First-principles data

ordered In0.75Ga0.25P0.75Sb0.25 (Cm, No. 8)
functional: PET-OMAD-S (machine-learned potential)
shear modulus (VRH average): 26.35 GPa
Hill-averaged Young's modulus: 68.75 GPa
ν (Hill average): 0.305
empirically estimated Vickers hardness: 3.979 GPa
longitudinal wave velocity of the polycrystalline aggregate: 4.320 km s⁻¹
shear sound speed (polycrystalline): 2.290 km s⁻¹